First-principles data

| compound | system | method | remark | result |
|---|---|---|---|---|
| chlorine diffusing through bulk iridium | - | DFT-PBEsol | the same calculation in r2SCAN missed its lab check | activation energy including any defect formation 3.47 eV |
| niobium grain-boundary diffusion along the CSL Σ5 (210)[001] symmetric tilt boundary in face-centred cubic rhodium | - | DFT-PBEsol | the same calculation in r2SCAN missed its lab check | activation energy including any defect formation (along [001]) 2.33 eV; activation energy including any defect formation (along [1-20]) 2.65 eV; activation energy in the easiest direction minus the bulk's -1.70 eV; activation energy in the easiest direction minus the bulk's, plus the segregation energy -1.87 eV |
| Zr diffusion in bulk Ru | - | RPBE | the same calculation in r2SCAN missed its lab check | activation energy including any defect formation 4.43 eV |
| Ta diffusion along the Σ5 (210)[001] symmetric tilt grain boundary in fcc Cu | - | RPBE | the same calculation in r2SCAN missed its lab check; may depend on the cell's width | activation energy including any defect formation (along [001]) 0.98 eV; activation energy in the easiest direction minus the bulk's -0.78 eV; activation energy in the easiest direction minus the bulk's, plus the segregation energy -1.14 eV |
| B diffusion along the Mo Σ13(431)[1̄11] symmetric tilt GB (bcc) | - | RPBE | the same calculation in r2SCAN missed its lab check | activation energy including any defect formation (along [-111]) 0.80 eV; activation energy including any defect formation (along [2-57]) 2.47 eV; activation energy in the easiest direction minus the bulk's -0.40 eV; activation energy in the easiest direction minus the bulk's, plus the segregation energy -2.75 eV |
| C diffusion along the Σ5 (210)[001] symmetric tilt grain boundary in fcc Au | - | DFT-PBEsol | the same calculation in r2SCAN missed its lab check | activation energy including any defect formation (along [001]) 0.31 eV; activation energy including any defect formation (along [1-20]) 0.41 eV; activation energy in the easiest direction minus the bulk's -0.21 eV; activation energy in the easiest direction minus the bulk's, plus the segregation energy -1.05 eV |
| interfacial diffusion of Ga at the Ru(0001)/TiN(111) coincidence interface with Ti-terminated TiN | commensurate 16:13 interface supercell, rotated 13.9°, TiN strained 0.3%/0.3% | RPBE | the same calculation in r2SCAN missed its lab check; an idealized interface | activation energy including any defect formation (along [2-1-10]) 3.37 eV; activation energy including any defect formation (along [01-10]) 3.37 eV; activation energy in the easiest direction minus the bulk's -0.99 eV; activation energy in the easiest direction minus the bulk's, plus the segregation energy -1.48 eV |
| N GB diffusion in bcc W (along the Σ3(111)[11̄0] STGB) | - | DFT-PBEsol | the same calculation in r2SCAN missed its lab check | activation energy including any defect formation (along [1-10]) 2.48 eV; activation energy including any defect formation (along [11-2]) 2.48 eV; activation energy in the easiest direction minus the bulk's 1.72 eV; activation energy in the easiest direction minus the bulk's, plus the segregation energy -1.46 eV |